PBEsol+D3(BJ) predicts that B substituting for Si in Li2CdSiO4 (space group Pmn21, #31) (1 in 4) (remark: doubtful: it includes the strain energy of another functional's geometry) has a substitution energy E_sub of 3.94 eV.
r²SCAN+SOC predicts that a neutral Pd-on-Sn antisite in Pd6Sn2Te (space group P-62m) (27-atom cell, from the pure elements) (remark: doubtful) has an E_form of 1.07 eV.